First-principles data

Compound; Space group; Functional; Result
CuHf4Si4; C2/m, No. 12; DFT-r2SCAN; "states at Fermi level with spin-orbit coupling 0.34 per eV per atom; cohesive energy with spin-orbit coupling 5.97 eV/atom"
Ga3Ni2RuSc3; P-62m, No. 189; DFT-r2SCAN; "mean Bader basin volume (Sc) 10.8 Å³; mean Bader basin volume (Ni) 18.6 Å³; mean Bader basin volume (Ru) 20.1 Å³; mean Bader basin volume (Ga) 17.3 Å³"